crystal; system; method; remark; initial-state part of the N 1s shift (relative to N bonded to 2 C and Zr in gaseous Zr(NMe2)4, after adding the adsorbate-free surface's work function) [eV]
bare TiN (100) substrate; "N atom (in C2H6N; bonded to 2 C, and to Ti of the surface) of the adsorbed product of the step Zr(NMe2)4 → Zr(NMe2)3* + NMe2*, coverage = 0.86/nm2"; r2SCAN ΔSCF on r2SCAN+rVV10 geometries; "not checked against measurements; the program warned about the relaxation's electronic state; the product may have lower forms"; -0.15